compound	system	method	remark	result
H-covered Si(111) with one adatom bound to each topmost Si	etch step (*Si)3SiBr + Br2(g) → (*Si)2SiBr2 + *SiBr (Br2 breaking the Si-Si back bond), A<sub>cell</sub> = 1.15 nm²	rev-vdW-DF2//r²SCAN+rVV10	not checked against measurements	initial-state adsorption energy E<sub>ad</sub> (negative for binding) -0.35 eV
β-Si3N4(0001) with 6.0 NH2 and 6.0 NH per nm²	reaction N-MoCl4* + N2H4 → N-MoCl3(NHNH2)* + HCl (co-reactant's ligand exchange; following N-H* + MoCl5 → N-MoCl4* + HCl; the grafted Mo is bonded to one N of the surface; one surface proton has also moved), 1.50 nm² cell	RPBE//r²SCAN+rVV10	not checked against measurements	pre-reaction adsorption energy, negative when bound -0.37 eV; reaction energy from separated reactants to separated products 0.68 eV; reaction energy for the lowest-energy site found, between separated reactants and separated products 0.51 eV; reaction energy from separated reactants to adsorbed products, before desorption 0.62 eV; desorption energy E<sub>des</sub> (gaseous product) 0.06 eV
clean Ge(111)-2×2 adatom surface	reaction GeH4(g) → GeH3* + H* (dissociative adsorption; GeH3 goes to the Ge rest atom and H to the Ge adatom) at an adatom and the nearest rest atom (bare Ge and bare Ge), in-plane supercell area 1.66 nm²	RPBE//r²SCAN+rVV10	not checked against measurements	pre-reaction adsorption energy, negative when bound 0.14 eV; E<sub>rxn</sub> (product vs. separated reactants) -0.36 eV
H-terminated Si<sub>0.5</sub>Ge<sub>0.5</sub>(100)-(2×1) with one H per dimer atom	etch step (*Ge)(*GeH)(*Si)SiF + HF(g) → (*Ge)(*GeH)SiF2 + *SiH (HF breaking the Si-Si back bond), scission of the 2.36 Å bond at the Si center initially coordinated by one F (1.61 Å), one Si (2.36 Å) and two Ge (2.40, 2.46 Å), 1.22 nm² cell	HSE06-D3(BJ)//r²SCAN+rVV10	not checked against measurements; one random arrangement of the alloy	initial-state adsorption energy E<sub>ad</sub> (negative for binding) -0.33 eV; energy of reaction (infinitely separated reactants to product) -0.76 eV
δ-ZnCl<sub>2</sub>(100) surface	ligand transfer Cl* + Al(CH3)3 → CH3* + AlCl(CH3)2, which hands CH3 to a top Zn atom (originally bonded to 4 Cl), 1.82 nm² slab cell	RPBE//r²SCAN+rVV10	not checked against measurements	binding energy of the reactant on the surface before reaction (negative if bound) 0.21 eV; reaction energy from the separated reactants to the separated products 0.31 eV; reaction energy from the separated reactants to the adsorbed products, before desorption 0.97 eV; desorption energy of the product molecule -0.66 eV; reaction energy with the surface in its lowest-energy configuration found, separated reactants to separated products 0.29 eV
OH-functionalized amorphous SiO<sub>2</sub> at 4.1 OH/nm²	etch step (*O)SiF3 + CH3F(g) → *OCH3 + SiF4(g) (CH3F breaking the last Si-O back bond; once the site has reacted with 2 HF), at the silicon atom originally bound to fluorine at 1.56, 1.57 and 1.57 Å and to oxygen at 1.60 Å, with the 1.60 Å bond being cleaved, 1.45 nm² slab model	rev-vdW-DF2//r²SCAN+rVV10	not checked against measurements; one patch of a glass that a learned potential made; one site of one small amorphous model; the surface is metastable, as it has a lower form	initial-state adsorption energy E<sub>ad</sub> (negative for binding) -0.33 eV; reaction energy from separated reactants to separated products 0.05 eV; net energy change from separated reactants to separated products at the best site located -0.15 eV; reaction energy from separated reactants to adsorbed products -0.19 eV
F-covered amorphous HfO<sub>2</sub> (6.7 F atoms/nm²)	ligand transfer F* + HCOOH → HCOO* + HF, which hands HCOO to a top Hf atom (originally bonded to 5 F and 1 O), 1.19 nm² slab cell	r²SCAN+rVV10	not checked against measurements; one patch of a glass that a learned potential made; the surface is metastable, as it has a lower form	binding energy of the reactant on the surface before reaction (negative if bound) -1.50 eV; reaction energy from the separated reactants to the separated products -0.08 eV; reaction energy from the separated reactants to the adsorbed products, before desorption -0.81 eV; desorption energy of the product molecule 0.73 eV; reaction energy with the surface in its lowest-energy configuration found, separated reactants to separated products -0.20 eV
GaN(000-1) surface with hydrogen adatoms	reaction SiH4(g) + H* → SiH3* + H2(g) (exchange with a surface group; the molecule's H atom bonds to the surface group's H atom, and the rest of the molecule stays on the surface) at a surface N atom, fractional H surface coverage 0.75, slab supercell with 1.05 nm² surface area per side	HSE06-D3(BJ)//r²SCAN+rVV10	not checked against measurements	pre-reaction adsorption energy, negative when bound -0.61 eV; reaction energy from separated reactants to separated products -0.34 eV; reaction energy from separated reactants to adsorbed products, before desorption -0.48 eV; desorption energy E<sub>des</sub> (gaseous product) 0.13 eV
H-covered (000-1) surface of the 4H polytype of SiC, with bilayer steps	reaction SiH2Cl2(g) + H* → SiH2Cl* + HCl(g) (exchange with a surface group; the two bonds swap partners) at a surface Si atom at a step's edge, in-plane supercell area 2.62 nm²	HSE06-D3(BJ)//r²SCAN+rVV10	not checked against measurements	pre-reaction adsorption energy, negative when bound -0.52 eV; reaction energy from separated reactants to separated products 0.65 eV; reaction energy from separated reactants to adsorbed products, before desorption 0.38 eV; desorption energy E<sub>des</sub> (gaseous product) 0.27 eV
m-ZrO<sub>2</sub>(-111) fluorinated to 18.0 F per nm²	ligand transfer F* + SiCl4 → Cl* + SiFCl3, which hands Cl to a top Zr atom (originally bonded to 5 F and 3 O), 1.33 nm² slab cell	ωB97M-V//r²SCAN+rVV10	not checked against measurements; the starting site has a lower form; the surface is metastable, as it has a lower form	binding energy of the reactant on the surface before reaction (negative if bound) -0.49 eV; reaction energy from the separated reactants to the separated products -0.12 eV; reaction energy from the separated reactants to the adsorbed products, before desorption -0.16 eV
otherwise H-covered Si0.25Ge0.75(001)-2×1	reaction SiHCl3(g) → SiHCl2* + Cl* (dissociative adsorption) at the two atoms of one dimer (bare Si and bare Si), 2.51 nm² cell	RPBE//r²SCAN+rVV10	not checked against measurements; one random arrangement of the alloy	pre-reaction adsorption energy, negative when bound 0.27 eV; E<sub>rxn</sub> (product vs. separated reactants) -1.49 eV
amorphous Al<sub>2</sub>O<sub>3</sub> with a surface OH concentration of 7.2 × 10¹⁴ cm⁻²	etch step *Al + *OH + HCl(g) → *Al-Cl + H2O(g) (HCl turning OH into H2O), 1.11 nm² slab cell	RPBE//r²SCAN+rVV10	not checked against measurements; one patch of a glass that a learned potential made; other bonds change too; the surface is metastable, as it has a lower form	binding energy of the reactant on the surface before reaction (negative if bound) -0.10 eV
AlN(10-10) with adsorbed NH<sub>2</sub> (one per top Al) and H (one per top N)	reaction N-AlMe(OiPr)* + H → N-Al(OiPr)(CH2)* + H2 (hydrogen abstraction by a radical; following N-H* + AlMe2(OiPr) → N-AlMe(OiPr)* + CH4; the grafted Al is bonded to one N and one NH2 of the surface), in-plane supercell area 0.93 nm²	HSE06-D3(BJ)//r²SCAN+rVV10	not checked against measurements	pre-reaction adsorption energy, negative when bound -0.15 eV; reaction energy from separated reactants to separated products -0.14 eV; reaction energy from separated reactants to adsorbed products, before desorption -0.20 eV; desorption energy E<sub>des</sub> (gaseous product) 0.07 eV
clean Ru(0001)	reaction NH3 → NH2* + H* (dissociative adsorption), in-plane supercell area 1.01 nm²	rev-vdW-DF2//r²SCAN+rVV10	not checked against measurements	pre-reaction adsorption energy, negative when bound -1.17 eV; E<sub>rxn</sub> (product vs. separated reactants) -1.33 eV
fluorine-terminated rutile SnO<sub>2</sub>(110) at 9.3 F nm⁻²	ligand transfer F* + BCl3 → Cl* + BFCl2, which hands Cl to a top Sn atom (originally bonded to 5 O and 1 F), 1.29 nm² slab cell	HSE06-D3(BJ)//r²SCAN+rVV10	not checked against measurements; sensitive to the slab's thickness	binding energy of the reactant on the surface before reaction (negative if bound) -0.44 eV; reaction energy from the separated reactants to the separated products -0.92 eV; reaction energy from the separated reactants to the adsorbed products, before desorption -1.24 eV; desorption energy of the product molecule 0.32 eV
Si(001)-(2×1):H surface, apart from the reacting sites	reaction SiHCl3(g) → SiHCl2* + Cl* (dissociative adsorption; SiHCl2 goes to the Si atom and Cl to the Ga atom) at the two atoms of one dimer (bare Si and bare Ga), in-plane supercell area 2.36 nm²	rev-vdW-DF2//r²SCAN+rVV10	not checked against measurements	pre-reaction adsorption energy, negative when bound -0.41 eV; E<sub>rxn</sub> (product vs. separated reactants) -1.45 eV
adsorbate-free GaAs(001)-β2(2×4)	reaction Ga(C2H5)3(g) → Ga(C2H5)2* + C2H5* (dissociative adsorption) at the two atoms of one dimer (bare As and bare As), first-layer dimer, supercell area 2.55 nm²	RPBE//r²SCAN+rVV10	not checked against measurements	pre-reaction adsorption energy, negative when bound 0.41 eV; E<sub>rxn</sub> (product vs. separated reactants) -0.06 eV
strained Si<sub>0.75</sub>Ge<sub>0.25</sub>(001)-(2×1):H, lattice-matched in plane to Si (−1.0%), with the reaction site excluded from the H coverage	reaction Si2H6(g) → SiH3* + SiH3* (dissociative adsorption) at the two atoms of one dimer (bare Si and bare Si), in-plane supercell area 2.36 nm²	ωB97M-V//r²SCAN+rVV10 with a CCSD(T) cluster correction	not checked against measurements; one random arrangement of the alloy	pre-reaction adsorption energy, negative when bound -0.46 eV; E<sub>rxn</sub> (product vs. separated reactants) -2.75 eV
LiF(100)	ligand transfer F* + HCl → Cl* + HF, which hands Cl to a top Li atom (originally bonded to 5 F), 1.18 nm² slab cell	ωB97M-V//r²SCAN+rVV10	not checked against measurements	binding energy of the reactant on the surface before reaction (negative if bound) -0.24 eV; reaction energy from the separated reactants to the separated products 0.25 eV; reaction energy from the separated reactants to the adsorbed products, before desorption -0.10 eV; desorption energy of the product molecule 0.35 eV
InF<sub>3</sub>(01-12)	ligand transfer F* + SiCl2(CH3)2 → Cl* + SiFCl(CH3)2, which hands Cl to a top In atom (originally bonded to 6 F), 1.17 nm² slab cell	RPBE//r²SCAN+rVV10	not checked against measurements	binding energy of the reactant on the surface before reaction (negative if bound) 0.37 eV; reaction energy from the separated reactants to the separated products -0.62 eV; reaction energy from the separated reactants to the adsorbed products, before desorption -0.28 eV; desorption energy of the product molecule -0.34 eV